When Sr2MnO3 (Immm) is calculated with r²SCAN, the unit-cell parameter a is 3.579 Å, the b-axis lattice constant is 3.892 Å, the unit-cell parameter c is 12.68 Å, the theoretical density is 5.231 g/cm3 and the average distance from each atom to its closest neighbor is 2.139 Å.